DFT results

With HSE06+D3, we obtain for Sn2SiS2Se4 in P3m1 (at 1 GPa) a relative volume change of -4.234 %.

Calculations on In$_3$AlAs$_2$Bi$_2$ in P3m1, trigonal with optB88-vdW (remark: doubtful: it includes the strain energy of another functional's geometry) yield a formation energy per atom of -0.06 eV/atom.

Calculations on Pd3In in Pm-3m (+2% uniaxial strain along [001]) with TPSS yield a N(E) within ~0.2 eV of E$_F$ of 0.811 states/eV per atom, a mean magnitude of the group velocity on the Fermi surface of 3.556 10⁵ m/s, a strain energy E$_s$ of 1.010 meV per atom and an applied uniaxial stress (σ > 0 for tension) of 1.240 GPa.

With LDA, we obtain for lead cadmium tin telluride (PbCdSnTe$_3$) in Imm2, orthorhombic (remark: without LO-TO splitting) a highest Γ-point phonon frequency of 119 1/cm.

With r2SCAN, we obtain for intermetallic YScPd$_2$ in Fm$\bar{3}$m, cubic (in the unit cell of YScCu$_2$) a N(E) within ~0.2 eV of E$_F$ of 0.585 states/eV per atom, a mean magnitude of the group velocity on the Fermi surface of 6.724 10⁵ m/s, an intraband plasma frequency ω$_p$ (isotropic average) of 6.665 eV and a (ρλ)_avg over directions of 8.361 10⁻¹⁶ Ω m².

With HSE06, we obtain for CsPN$_2$ in Fd$\bar{3}$m, cubic (remark: doubtful) a formation energy per atom of -0.38 eV/atom.

Calculations on Cu$_3$AsS$_2$Se$_2$ in C2, monoclinic with r2SCAN (remark: without LO-TO splitting) yield a highest Γ-point phonon frequency of 301 1/cm.

Calculations on CuNbAl2 in P4/mmm with PET-OMAD-S (machine-learned potential) yield an arithmetic mean of the Voigt and Reuss shear moduli of 82.42 GPa, a polycrystalline Young's modulus (Hill) of 204.7 GPa, a stiffness matrix element C11 of 218.4 GPa, a stiffness matrix element C12 of 94.48 GPa, a stiffness matrix element C13 of 79.55 GPa and a stiffness matrix element C33 of 243.9 GPa.

With r²SCAN+D3(BJ), we obtain for NaLiSO$_4$ in I$\bar{4}$, tetragonal (remark: without LO-TO splitting) a highest Γ-point phonon frequency of 1122 1/cm.

In experiments on unstrained Ag (Fm-3m), the resistivity is 1.59 μΩ cm (bulk). Calculations on face-centered cubic Ag (uniaxially strained by -0.8% along [111]) with PBEsol yield an electrical resistivity at 300 K of 1.6 μΩ cm.

With LDA, we obtain for tin silicide (SnSi$_5$) in Imm2, orthorhombic (under uniaxial strain of -4.5% in the [001] direction, other dimensions fixed) a strain energy E$_s$ of 19.42 meV per atom and an applied uniaxial stress (σ > 0 for tension) of -6.341 GPa.

Calculations on intermetallic Co$_2$FeZn in P4/mmm, tetragonal with PBEsol yield a mean atomic volume of 11.1 Å³ per atom.

With r²SCAN+D3(BJ), we obtain for tantalum niobium tin sulfide (Ta$_2$NbSnS$_8$) in Pmm2, orthorhombic (in the unit cell of Ta$_2$NbVS$_8$) an avg. NN distance r$_{NN}$ of 2.454 Å and an average distance from the Sn site to its 6 nearest neighbors of 2.550 Å.

Calculations on intermetallic WRu$_3$Co$_2$ in P$\bar{6}$m2, hexagonal with PBEsol yield a N(E) within ~0.2 eV of E$_F$ of 1.062 states/eV per atom, a spin polarisation in the vicinity of the Fermi level of 0.53 %, an arithmetic mean of the Voigt and Reuss shear moduli of 138.4 GPa, a polycrystalline Young's modulus (Hill) of 359.0 GPa, a stiffness matrix element C11 of 479.6 GPa and a stiffness matrix element C12 of 216.9 GPa.

Calculations on sodium silver scandium chloride (NaAg$_2$ScCl$_6$) in R$\bar{3}$, rhombohedral (under uniaxial strain of +2% in the [1$\bar{1}$00] direction, other dimensions fixed) with r2SCAN yield an avg. NN distance r$_{NN}$ of 2.559 Å, a minimum distance from Sc to its nearest neighbors of 2.504 Å and a longest Sc bond length in the first coordination shell of 2.507 Å.

With MACE-MPA-0 (machine-learned potential), we obtain for CaSb2SnO6 in R3 (+0.75% shear strain between [1-100] and [0001]) a strain energy E$_s$ of 0.031 meV per atom and a tangential stress of 0.080 GPa.